[r2SCAN+rVV10] wurtzite Al0.67Sc0.33N alloyed with Ga at 16.7% of the cation sites, (0001) film at -3% biaxial strain, one quasi-random Al24Sc16Ga8N48 cell: volumetric mass density = 3.955 g/cm3, effective polar phonon frequency normal to the c axis = 619 cm⁻¹, effective polar phonon frequency for E ∥ c = 547 cm⁻¹
[rev-vdW-DF2] solid Mn2(C4H14NSi2)4 (C4H14NSi2 has SMILES C[SiH](C)[N-][SiH](C)C), molecular crystal, space group P-1, 1 formula unit per primitive cell (remark: the crystal's bond lengths may be wrong, to judge by measurements): mass per unit volume = 1.227 g/cm3
[DFT-PBEsol] hexagonal ruthenium metal (P63/mmc), random substitution of ruthenium by silicon, 3.1 per 100 lattice sites: crystallographic density D_x = 12.4 g/cm3, relative volume difference from the pristine crystal with the same number of sites (uncertain by 0.5 percentage points or more) = -0.2 %
[r2SCAN+rVV10] La,Ce-codoped m-HfO2 (P21/c), 12.5% La and 6.25% Ce per cation site, compensating V_O on 3.12% of O sites, stress-free, one quasi-random Hf26La4Ce2O62 cell: volumetric mass density = 9.316 g/cm3, effective polar phonon frequency = 305 cm⁻¹
[r2SCAN+rVV10] wurtzite GaN alloyed with Sc at 25% of the cation sites, (0001) film at -2% biaxial strain, one quasi-random Ga36Sc12N48 cell: volumetric mass density = 5.491 g/cm3, effective polar phonon frequency normal to the c axis = 564 cm⁻¹, effective polar phonon frequency for E ∥ c = 516 cm⁻¹
[r2SCAN+rVV10] wurtzite polymorph of Al0.75Sc0.25N with As substituting for 8.33 of every 100 anions, stress-free, one quasi-random Al36Sc12N44As4 cell: volumetric mass density = 3.525 g/cm3, effective polar phonon frequency normal to the c axis = 572 cm⁻¹, effective polar phonon frequency for E ∥ c = 457 cm⁻¹
[r2SCAN+rVV10] (La, Ta) co-doped monoclinic ZrO2 (P21/c) with 6.25% La and 6.25% Ta on the cation sites, clamped to the polar phase's (001) plane at +2% biaxial strain, in its own lowest orientation, one quasi-random Zr28La2Ta2O64 cell: volumetric mass density = 6.100 g/cm3, effective polar phonon frequency = 325 cm⁻¹
[r2SCAN+rVV10] monoclinic Hf0.5Zr0.5O2, space group P21/c, doped with gadolinium (12.5% of cation sites) and containing 3.12% compensating oxygen vacancies, clamped to the polar phase's (111) plane at +2% biaxial strain, in its own lowest orientation, one quasi-random Hf14Zr14Gd4O62 cell: volumetric mass density = 8.109 g/cm3, effective polar phonon frequency = 328 cm⁻¹
[DFT-PBEsol] hexagonal tantalum mononitride (P-6m2), random substitution of nitrogen by chlorine, 5.9 per 100 lattice sites, or 12% of the N sites: crystallographic density D_x = 14.7 g/cm3, relative volume difference from the pristine crystal with the same number of sites (uncertain by 0.5 percentage points or more) = 5.1 %
[r2SCAN+rVV10] monoclinic ZrO2 (P21/c), clamped to the polar phase's (101) plane at +1% biaxial strain, in its own lowest orientation: volumetric mass density = 5.981 g/cm3, effective polar phonon frequency = 319 cm⁻¹
[r2SCAN+rVV10] monoclinic (P21/c) Hf0.5Zr0.5O2 with Al on 6.25% of the cation sites and compensating vacancies on 1.56% of the O sites, clamped to the polar phase's (001) plane at -1% biaxial strain, in its own lowest orientation, one quasi-random Hf15Zr15Al2O63 cell: volumetric mass density = 7.845 g/cm3, effective polar phonon frequency = 355 cm⁻¹
[rev-vdW-DF2] solid In(C4H7)3 (C4H7 has SMILES C=C([CH2-])C), chain structure, space group P21/c, 4 formula units per primitive cell: mass per unit volume = 1.469 g/cm3, lattice parameter along the unique axis = 9.756 Å
[r2SCAN+rVV10] wurtzite Ga0.75Sc0.25N alloyed with Y at 12.5% of the cation sites, stress-free, one quasi-random Ga30Sc12Y6N48 cell: volumetric mass density = 5.229 g/cm3, effective polar phonon frequency normal to the c axis = 514 cm⁻¹, effective polar phonon frequency for E ∥ c = 418 cm⁻¹
[r2SCAN+rVV10] wurtzite GaN alloyed with Gd at 33.3% of the cation sites, stress-free, one quasi-random Ga32Gd16N48 cell: volumetric mass density = 6.978 g/cm3, effective polar phonon frequency normal to the c axis = 471 cm⁻¹, effective polar phonon frequency for E ∥ c = 398 cm⁻¹
[r2SCAN+rVV10] Y-doped ferroelectric ZrO2 (Pca21, 6.25% cation substitution, 1.56% of O sites vacant for charge compensation) with dopants filling adjacent (001) cation planes one after another, stress-free, Zr30Y2O63 cell: volumetric mass density = 5.947 g/cm3, effective polar phonon frequency = 279 cm⁻¹
[r2SCAN+rVV10] monoclinic Hf0.5Zr0.5O2, space group P21/c, doped with gadolinium (6.25% of cation sites) and containing 1.56% compensating oxygen vacancies, clamped to the polar phase's (001) plane at +2% biaxial strain, in its own lowest orientation, one quasi-random Hf15Zr15Gd2O63 cell: volumetric mass density = 7.882 g/cm3, effective polar phonon frequency = 342 cm⁻¹
[r2SCAN+rVV10] (Sc, V) co-doped monoclinic ZrO2 (P21/c) with 3.12% Sc and 3.12% V on the cation sites, stress-free, one quasi-random Zr30ScVO64 cell: volumetric mass density = 5.723 g/cm3, effective polar phonon frequency = 341 cm⁻¹
[r2SCAN+rVV10] vacancy-compensated La-doped Pca2₁ ZrO2, La on 6.25% of cation sites and vacancies on 1.56% of O sites, (111) film at -3% biaxial strain, one quasi-random Zr30La2O63 cell: volumetric mass density = 6.201 g/cm3, effective polar phonon frequency = 276 cm⁻¹
[DFT-PBEsol] amorphous phase of Co65Al35, melt-quenched, begun with parallel moments (remark: one sample is partly crystalline; a learned potential made the glass): density d = 6.87 g/cm3
[r2SCAN+rVV10] monoclinic ZrO2, space group P21/c, doped with samarium (18.8% of cation sites) and containing 4.69% compensating oxygen vacancies, stress-free, one quasi-random Zr26Sm6O61 cell: volumetric mass density = 6.053 g/cm3, effective polar phonon frequency = 327 cm⁻¹
[r2SCAN+rVV10] Ge-doped polar orthorhombic (Pca2_1) ZrO2 with Ge on 6.25% of the cation sites and uncompensated vacancies on 3.12% of the O sites, stress-free, one quasi-random Zr30Ge2O62 cell: volumetric mass density = 5.895 g/cm3, effective polar phonon frequency = 293 cm⁻¹
[DFT-PBEsol] orthorhombic HfAl (Cmcm), random substitution of hafnium by aluminum, 6.2 per 100 lattice sites, or 12% of the Hf sites: crystallographic density D_x = 8.51 g/cm3, relative volume difference from the pristine crystal with the same number of sites (uncertain by 0.5 percentage points or more) = -1.5 %
[r2SCAN+rVV10] Zn and Ti co-doped wurtzite GaN (4.17% and 4.17% of cation sites, respectively), stress-free, one quasi-random Ga44Zn2Ti2N48 cell: volumetric mass density = 6.034 g/cm3, effective polar phonon frequency normal to the c axis = 549 cm⁻¹, effective polar phonon frequency for E ∥ c = 524 cm⁻¹
[r2SCAN+rVV10] polar orthorhombic (Pca21) HfO2 with Al on 6.25% of the cation sites and Nb on 6.25% of the cation sites, (001) film at -2% biaxial strain, one quasi-random Hf28Al2Nb2O64 cell: volumetric mass density = 10.208 g/cm3, effective polar phonon frequency = 329 cm⁻¹
[r2SCAN+rVV10] monoclinic Hf0.5Zr0.5O2, space group P21/c, doped with cadmium (9.38% of cation sites) and containing 4.69% compensating oxygen vacancies, stress-free, one quasi-random Zr15Hf14Cd3O61 cell: volumetric mass density = 7.697 g/cm3, effective polar phonon frequency = 331 cm⁻¹
[r2SCAN+rVV10] vacancy-compensated Y-doped Pca2₁ Hf0.5Zr0.5O2, Y on 6.25% of cation sites and vacancies on 1.56% of O sites, (001) film at -2% biaxial strain, one quasi-random Hf15Zr15Y2O63 cell: volumetric mass density = 8.236 g/cm3, effective polar phonon frequency = 320 cm⁻¹
[r2SCAN+rVV10] Al,Sc-codoped m-HfO2 (P21/c), 6.25% Al and 6.25% Sc per cation site, compensating V_O on 3.12% of O sites, stress-free, one quasi-random Hf28Al2Sc2O62 cell: volumetric mass density = 9.386 g/cm3, effective polar phonon frequency = 339 cm⁻¹
[r2SCAN+rVV10] monoclinic (P21/c) ZrO2 with Al on 9.38% of the cation sites and V on 9.38% of the cation sites, stress-free, one quasi-random Zr26Al3V3O64 cell: volumetric mass density = 5.493 g/cm3, effective polar phonon frequency = 340 cm⁻¹
[r2SCAN+rVV10] vacancy-compensated Er-doped Pca2₁ ZrO2, Er on 6.25% of cation sites and vacancies on 1.56% of O sites, (111) film at 0% biaxial strain, one quasi-random Zr30Er2O63 cell: volumetric mass density = 6.182 g/cm3, effective polar phonon frequency = 298 cm⁻¹
[r2SCAN+rVV10] monoclinic (P21/c) Hf0.5Zr0.5O2 with Sr on 3.12% of the cation sites and compensating vacancies on 1.56% of the O sites, clamped to the polar phase's (111) plane at +1% biaxial strain, in its own lowest orientation, one quasi-random Zr16Hf15SrO63 cell: volumetric mass density = 8.136 g/cm3, effective polar phonon frequency = 336 cm⁻¹
[r2SCAN+rVV10] vacancy-compensated Al-doped Pca2₁ ZrO2, Al on 6.25% of cation sites and vacancies on 1.56% of O sites, (001) film at -3% biaxial strain, one quasi-random Zr30Al2O63 cell: volumetric mass density = 6.119 g/cm3, effective polar phonon frequency = 307 cm⁻¹
[r2SCAN+rVV10] Ca and Si co-doped wurtzite AlN (8.33% and 8.33% of cation sites, respectively), (0001) film at +1% biaxial strain, one quasi-random Al40Ca4Si4N48 cell: volumetric mass density = 3.214 g/cm3, effective polar phonon frequency normal to the c axis = 619 cm⁻¹, effective polar phonon frequency for E ∥ c = 567 cm⁻¹